Simulation summary

ZrNiAu (I4mm)
functional: DFT (r2SCAN)
shortest Zr–Ni bond length: 2.74 Å
shortest Zr–Au bond length: 2.76 Å

RbHfH₂Cl₈ (P1̄)
functional: hybrid DFT (HSE06)
calculated bandgap energy: 1.85 eV

MnFe₃Sb₂(PO₄)₆ (P1)
functional: r2SCAN+U
5p orbital population per Sb atom (occupied states): 1.3
normalized first moment of the occupied Sb 5p projected density of states about the VBM: -4.32 eV
3p orbital population per P atom (occupied states): 1.0
normalized first moment of the occupied P 3p projected density of states about the VBM: -5.29 eV
2p orbital population per O atom (occupied states): 5.1
normalized first moment of the occupied O 2p projected density of states about the VBM: -3.16 eV

La₄In₅S₁₃ (Pbam)
functional: hybrid DFT (HSE06)
calculated E_gap with SO coupling: 0.00 eV

TiFe₃Ni₁₂ (P4/mmm)
functional: DFT (r2SCAN)
ωp: 3.71 eV
Fermi velocity vF (rms): 3.08 ×10⁵ m/s
product of electrical resistivity ρ and carrier mean free path λ: 15.4 ×10⁻¹⁶ Ω m²
minimum plasma energy ħω_p: 2.66 eV
largest intraband plasma frequency: 4.14 eV
ρ × λ (best axis): 12.8 ×10⁻¹⁶ Ω m²

La₂(HPO₃)₃ (Pnma)
functional: DFT (r2SCAN)
energy above the ground-state hull: 38 meV/atom
E_coh per atom: 5.46 eV atom⁻¹
density: 4.00 g/cm^3

CuReCl₆ (C2/m)
functional: r2SCAN+rVV10
⟨q_Bader⟩(Cu): 0.97 e
⟨q_Bader⟩(Re): 1.83 e
⟨q_Bader⟩(Cl): -0.47 e

Ti₂CAs (R3m)
functional: DFT (r2SCAN)
remark: metallic, and in good metals electrons carry most of the heat
κe (Wiedemann–Franz, 300 K): 21 W/(m·K)
ratio of bulk modulus to shear modulus: 2.65
vl: 6.77 km s⁻¹
transverse sound velocity: 3.39 km s⁻¹
average sound velocity: 3.80 km s⁻¹
Debye temperature: 478 K
minimum lattice thermal conductivity: 1.3 W/(m·K)